Calculated properties

When orthorhombic LaNiIn2 intermetallic (space group Cmmm, No. 65) (strained +0.75% in shear between [001] and [100]) is calculated with DFT-LDA, the computed bandgap energy is 0.00 eV.